Simulation summary

compound & symmetry & functional & remark & ħω_p of the lowest plasmon (most conductive polarisation or polarisation average) [eV] \\
\hline
TbAu3In2 & P63/mmc & r2SCAN, for the best-conducting or the mean polarisation & above a zero of ε1 at 0.80 eV that is too damped to count & 11.67 \\